Simulation summary

Task: estimate the r2SCAN shifted to the HSE06 gap with spin–orbit coupling result for LiAg2Bi3S6 (C2/m).
Answer: long-wavelength refractive index 3.81, high-frequency relative permittivity 14.5, 589 nm refractive index 4.61, Δn(λ → ∞) 0.267, double refraction for 589 nm light 0.187 and direct-transition absorption onset at α = 1 × 10⁴ cm⁻¹ 1.39 eV

Q: What does r2SCAN+rVV10 give for BiTm<sub>2</sub>K<sub>3</sub>Se<sub>6</sub> (C2/m)?
A: The V/N is 28.4 Å3/atom.

Q: What does r2SCAN+U shifted to the HSE06 gap give for LaVP<sub>2</sub>O<sub>8</sub> (C2)?
A: The refractive index along the b axis at 589 nm is 1.74, the principal index of refraction at λ = 589 nm with vibration direction 33° from c is 1.76 and the refractive index at 589 nm in a direction 37° from the a axis is 1.82.

Q: What does r2SCAN+rVV10 give for Al2Te2IBr (Cm)?
A: The electron effective mass for density of states calculations is 1.0 m_e, the CB effective density of states at room temperature is 2.7e+19 per cm³, the splitting between the lowest and second-lowest conduction bands is 1.24 eV, the effective hole mass is 0.95 m_e, the valence band DOS mass is 1.4 m_e and the effective density of states in the valence band at room temperature is 4.3e+19 per cm³.

Task: estimate the r2SCAN+rVV10 result for La2YP3 (I4/mmm).
Answer: Im ε<sub>inter</sub> at ħω = 3 eV 8.4 and Im ε<sub>inter</sub> at ħω = 5 eV 9.1

Task: estimate the r2SCAN meta-GGA result for Sn<sub>2</sub>Zn<sub>3</sub>PtNi (P6<sub>3</sub>/mmc).
Answer: optical dielectric constant (real part, 633 nm) 0.23 and imaginary part of the dielectric constant at a wavelength of 633 nm 19

Q: What does r2SCAN meta-GGA give for orthorhombic intermetallic Sc2RhPtAl4 (Amm2, no. 38)?
A: The Al 3p orbital occupancy per atom is 2.3 and the barycentre of the filled part of the Al 3p band referenced to the Fermi energy is -3.16 eV.

Q: What does r2SCAN meta-GGA give for Pb<sub>3</sub>SrS<sub>4</sub> (Cmmm)?
A: The electronic band gap at the r2SCAN level without SOC is 1.01 eV.